Calculations on YSc$_4$GaN$_6$ (Cm) (+0.5% biaxial strain parallel to (100)) with DFT-PBEsol yield a computed smallest direct gap of 0.334 eV.